Simulation summary

PBEsol predicts that Pb substituting for Ga (4-fold site) in Ga4SnO8 (space group C2/m) (1 in 8) has a lattice constant a of 12.29 Å, a lattice constant b of 3.157 Å, a lattice constant c of 9.806 Å, a mean distance from the doped site to its 4 nearest neighbours of 2.144 Å and a change in volume per atom of 4.180 %.